DFT results

Task: estimate the G0W0@r2SCAN result for MgCdGeSe4 (Pnma, orthorhombic) (gap: G0W0, wavelength: 589, thickness: 500).
Answer: calculated G0W0 band gap used for the scissor correction of the spectrum 2.37 eV

Task: estimate the r2SCAN+D4 result for YPtAs (P63/mmc, hexagonal).
Answer: V/N 20 Å3/atom

Q: What does DFT (r2SCAN) give for Sr2AuO3 (C2/m, monoclinic)?
A: The formation energy from the elements is -2.1 eV per atom.

Task: estimate the DFT (PBEsol) result for TiPd2 (I4/mmm, tetragonal).
Answer: net magnetic moment μ 0.0 Bohr magnetons per atom

Task: estimate the DFT (r2SCAN) result for Hf2TcIr (P4/mmm, tetragonal).
Answer: V/N 17 Å3/atom

Task: estimate the Boltzmann equation in r2SCAN result for CuTh2PN2 (P63/mmc, hexagonal) (temperature: 300).
Answer: mean κ_lat at T = 300 K obtained by solving the phonon Boltzmann equation with r2SCAN force constants 8.45 W/m·K

Task: estimate the hybrid DFT (HSE06) result for Li3CaNbO5 (P1, triclinic).
Answer: net magnetic moment μ 0.0 Bohr magnetons per atom

Q: What does DFT (r2SCAN) give for Y2ReOs2Al (C2/m, monoclinic)?
A: The V/N is 18 Å3/atom.